DFT results

HISS predicts that a near-interfacial (V_O + H) defect in the a-Al2O3/bixbyite In2O3(001) heterostructure (0.0 Å deep in bixbyite-phase In2O3, relative to interface 1) (remark: one site in one model; shallow levels aren't counted; the passivant doesn't stay bonded at the defect; a nearby site is lower; a lower state of another sort isn't counted) has a q_stable (EF = E_VBM of bixbyite In2O3) of 3 e and a stable charge state with the Fermi level at the conduction band minimum of bixbyite In2O3 of 1 e.